[DFT (r2SCAN)] dititanium nitride [#136], vacancy-assisted Co migration, on the Ti sublattice, in a pair with one Ti vacancy (remark: not checked against measurements; activation energies built on it missed their lab check): E_m (3D) = 2.36 eV, highest saddle-point energy for solute jumps, relative to the most stable solute–vacancy pair = 1.51 eV